Calculated properties

Within hybrid DFT (HSE06), Cs8In4SeCl19 (I4/mmm, No. 139) (remark: doubtful: the run may have ended in a false, metastable or unconverged electronic or spin state) is found to have a calculated widest DOS gap near the Fermi level EF of 2.676 eV and a calculated gap between the highest occupied and lowest unoccupied levels of 0.000 eV.